Calculated properties

Ba2Sc2Au2Te5Se (Pm) by HSE06 => formation energy -1.4 eV per atom
KNa$_7$O$_4$ (Imm2) by PBEsol => formation energy -1.2 eV per atom
Sr3SiO5 (P4/ncc) by SCAN+rVV10 (remark: doubtful: it includes the strain energy of another functional's geometry) => formation energy -3.3 eV per atom
BiSb$_7$P$_6$Se$_2$ (Cm) by PET-OMat-S (machine-learned potential) => formation energy 0.1 eV per atom
V$_3$Al (P4/mmm) by LDA (remark: doubtful: it includes the strain energy of another functional's geometry) => formation energy -0.1 eV per atom
Ta$_4$Se$_3$S$_5$ (Cm) by HSE06+D3(BJ) => formation energy -1.1 eV per atom
Mg$_2$MnI$_6$ (P-31m) by LAK (remark: doubtful: it includes the strain energy of another functional's geometry) => formation energy -1.2 eV per atom
CrRu5Si4 (P4/mmm) by r2SCAN (remark: not the ground state) => formation energy -0.5 eV per atom
Hf2IrAl3 (P63/mmc) by PBEsol => formation energy -0.7 eV per atom
Ba$_2$ZnAgPb$_2$ (C2/m) by PBEsol => formation energy -0.4 eV per atom
Co$_2$Pt$_2$Cu$_5$ (Imm2) by PBEsol => formation energy 0.0 eV per atom
FrCdI$_3$ (C2/m) by mBEEF (remark: doubtful: it includes the strain energy of another functional's geometry) => formation energy -1.2 eV per atom
IrPt2 (P-3m1) by PET-OMAD-S (machine-learned potential) => formation energy 0.0 eV per atom
Ca$_6$GaAl (I4/mmm) by vdW-DF-cx (remark: doubtful: it includes the strain energy of another functional's geometry) => formation energy -0.2 eV per atom
K$_2$SBr$_3$Cl$_3$ (Fmm2) by r2SCAN => formation energy -1.1 eV per atom
SnPtTa$_4$Te$_{12}$ (P-1) by rev-vdW-DF2 => formation energy -0.3 eV per atom
CdZn$_4$S$_3$Te$_2$ (Imm2) by MACE-MPA-0+D3(BJ) (machine-learned potential) => formation energy -0.6 eV per atom
Zr$_4$Ta$_2$SiC$_4$ (C2/m) by AM05 (remark: doubtful: it includes the strain energy of another functional's geometry) => formation energy -0.6 eV per atom
BaSrTl4O4 (P2/m) by LDA (remark: doubtful: it includes the strain energy of another functional's geometry) => formation energy -1.6 eV per atom
WGe2 (Pnma) by TM (remark: doubtful: it includes the strain energy of another functional's geometry) => formation energy -0.1 eV per atom
Pt$_5$Zn (P4/mmm) by PBEsol => formation energy -0.2 eV per atom
CsAlSe$_2$ (C2/c) by LDA (remark: doubtful: it includes the strain energy of another functional's geometry) => formation energy -1.2 eV per atom
La4Co2SiGe3 (Cm) by PBEsol => formation energy -0.7 eV per atom
Mg2TaN3 (C2/m) by r²SCAN+rVV10 (remark: doubtful: it includes the strain energy of another functional's geometry) => formation energy -1.4 eV per atom